## Si occupying Mo sites at the coincidence-lattice interface of tetragonal MoSi2(110) against Ti-terminated TiN(111), antisite areal density 1/0.71 nm⁻², 4:9 coincidence-site supercell, twisted by 0.1°, with 0.9% and 0.6% strain on TiN
GGA-PBEsol results
remark: the same calculation in r2SCAN missed its lab check; an idealized interface, with no sites tried inside the TiN; the conductor would break within itself first
Rice-Wang change in the work of separation per antisite atom (negative if embrittling) (antisite atom on the TiN fracture surface): -0.46 eV